YLu3Zn4P4O4 in Pm by vdW-DF2 (remark: doubtful: it includes the strain energy of another functional's geometry) -> energy of mixing from LuZnPO and YZnPO in the R-3m structure 0.036 meV/atom